formula; symmetry; system; functional; result
monoclinic silver gallium bismuth selenide Ag3Ga2BiSe6; C2/m; in the Ag3InGa2Se6 lattice; PBEsol; density of states N(E) averaged over approximately EF ± 0.4 eV 0.214 states/eV per atom
MnIr8; I4/mmm; -; PBEsol+SOC; net magnetic moment μ 0.15 μ_B/atom